MgMnGa2N4 (space group Pmn2_1); DFT (r2SCAN) (remark: the magnetic order is undecided); magnetic moment 0.4 μ_B/atom
CeAg2O3 (space group C2/m); DFT (r2SCAN); magnetic moment 0.0 μ_B/atom